r2SCAN predicts that Ca₈AuP₅ (I4̄) has a modulus of elasticity in shear of 30.2 GPa, a Young modulus of 75.2 GPa, a lateral contraction ratio ν of 0.25, a density of 3.31 g cm⁻³, a B of 49.3 GPa and an AU of 0.50.

r2SCAN+rVV10 predicts that PtGeS₄ (P2/m) has a modulus of elasticity in shear of 31.2 GPa, a Young modulus of 76.3 GPa, a lateral contraction ratio ν of 0.22, a density of 5.63 g cm⁻³, a B of 27.8 GPa and an AU of 6.9.

r2SCAN+rVV10 gives LiTlCl₄ (C2/m) a modulus of elasticity in shear of 10.0 GPa, a Young modulus of 25.4 GPa, a lateral contraction ratio ν of 0.27, a density of 4.11 g cm⁻³, a B of 17.4 GPa and an AU of 1.3.

r2SCAN gives La₃CO₂ (Immm) a modulus of elasticity in shear of 63.3 GPa, a Young modulus of 161 GPa, a lateral contraction ratio ν of 0.27, a density of 6.93 g cm⁻³, a B of 117 GPa and an AU of 0.18.

r2SCAN+U gives KLiMnO₂ (C2/m) a modulus of elasticity in shear of 27.7 GPa, a Young modulus of 72.2 GPa, a lateral contraction ratio ν of 0.30, a density of 3.29 g cm⁻³, a B of 59.2 GPa and an AU of 1.3.

r2SCAN gives Sr3ScTi2O9 (P-3m1) a modulus of elasticity in shear of 98.0 GPa, a Young modulus of 245 GPa, a lateral contraction ratio ν of 0.25, a density of 4.83 g cm⁻³, a B of 163 GPa and an AU of 0.07.

r2SCAN predicts that Y₃AuGa₃ (C2/m) has a modulus of elasticity in shear of 51.0 GPa, a Young modulus of 127 GPa, a lateral contraction ratio ν of 0.24, a density of 7.10 g cm⁻³, a B of 81.7 GPa and an AU of 0.12.

r2SCAN predicts that V₂Fe₃ (I4/mmm) has a modulus of elasticity in shear of 96.8 GPa, a Young modulus of 238 GPa, a lateral contraction ratio ν of 0.23, a density of 7.19 g cm⁻³, a B of 147 GPa and an AU of 0.06.

r2SCAN predicts that Sc3Ni4Zn2 (C2/m) has a modulus of elasticity in shear of 36.2 GPa, a Young modulus of 97.9 GPa, a lateral contraction ratio ν of 0.35, a density of 6.05 g cm⁻³, a B of 110 GPa and an AU of 0.94.

r2SCAN predicts that Sc₃Zr₅N₈ (R3̄m) has a modulus of elasticity in shear of 173 GPa, a Young modulus of 420 GPa, a lateral contraction ratio ν of 0.21, a density of 6.19 g cm⁻³, a B of 244 GPa and an AU of 0.04.

r2SCAN gives Ti₅Sn₃ (P6₃/mcm) a modulus of elasticity in shear of 53.6 GPa, a Young modulus of 139 GPa, a lateral contraction ratio ν of 0.30, a density of 6.51 g cm⁻³, a B of 114 GPa and an AU of 0.54.

r2SCAN predicts that YGaO3 (C2/c) has a modulus of elasticity in shear of 48.5 GPa, a Young modulus of 129 GPa, a lateral contraction ratio ν of 0.33, a density of 5.15 g cm⁻³, a B of 116 GPa and an AU of 1.3.

r2SCAN gives La₃V₂N₆ (I4/mmm) a modulus of elasticity in shear of 87.6 GPa, a Young modulus of 223 GPa, a lateral contraction ratio ν of 0.27, a density of 6.58 g cm⁻³, a B of 163 GPa and an AU of 0.58.

r2SCAN+rVV10 gives C14H8CdN4O4 (P21/c) a modulus of elasticity in shear of 13.4 GPa, a Young modulus of 35.8 GPa, a lateral contraction ratio ν of 0.34, a density of 2.18 g cm⁻³, a B of 23.1 GPa and an AU of 6.0.

r2SCAN+rVV10 gives CrVSe₄ (P2/m) a modulus of elasticity in shear of 19.6 GPa, a Young modulus of 49.7 GPa, a lateral contraction ratio ν of 0.27, a density of 5.55 g cm⁻³, a B of 31.9 GPa and an AU of 3.3.

r2SCAN predicts that BaPdGe (P213) has a modulus of elasticity in shear of 21.5 GPa, a Young modulus of 57.7 GPa, a lateral contraction ratio ν of 0.35, a density of 6.66 g cm⁻³, a B of 62.3 GPa and an AU of 0.23.

r2SCAN predicts that MgZn₄Ga₂ (P1̄) has a modulus of elasticity in shear of 21.3 GPa, a Young modulus of 57.1 GPa, a lateral contraction ratio ν of 0.34, a density of 6.14 g cm⁻³, a B of 54.6 GPa and an AU of 3.1.

r2SCAN gives SrPtO₃ (Cmcm) a modulus of elasticity in shear of 77.0 GPa, a Young modulus of 200 GPa, a lateral contraction ratio ν of 0.30, a density of 8.82 g cm⁻³, a B of 161 GPa and an AU of 0.58.

r2SCAN gives CaZn₂N₂ (P3̄m1) a modulus of elasticity in shear of 90.2 GPa, a Young modulus of 221 GPa, a lateral contraction ratio ν of 0.23, a density of 5.39 g cm⁻³, a B of 135 GPa and an AU of 0.14.

r2SCAN gives Ba₃MgIrO₆ (R3̄c) a modulus of elasticity in shear of 48.6 GPa, a Young modulus of 127 GPa, a lateral contraction ratio ν of 0.31, a density of 7.11 g cm⁻³, a B of 109 GPa and an AU of 0.38.

r2SCAN predicts that DyPdGa₂ (Cmcm) has a modulus of elasticity in shear of 55.2 GPa, a Young modulus of 142 GPa, a lateral contraction ratio ν of 0.28, a density of 9.32 g cm⁻³, a B of 108 GPa and an AU of 0.45.

r2SCAN gives CaPd₃Si₂ (Imma) a modulus of elasticity in shear of 56.3 GPa, a Young modulus of 148 GPa, a lateral contraction ratio ν of 0.31, a density of 6.87 g cm⁻³, a B of 128 GPa and an AU of 0.13.

r2SCAN predicts that ScZnGe₂ (I4/mmm) has a modulus of elasticity in shear of 47.1 GPa, a Young modulus of 120 GPa, a lateral contraction ratio ν of 0.27, a density of 6.16 g cm⁻³, a B of 85.9 GPa and an AU of 0.37.

r2SCAN predicts that CaMg(SO₄)₂ (P3̄m1) has a modulus of elasticity in shear of 41.5 GPa, a Young modulus of 107 GPa, a lateral contraction ratio ν of 0.28, a density of 2.87 g cm⁻³, a B of 78.6 GPa and an AU of 1.1.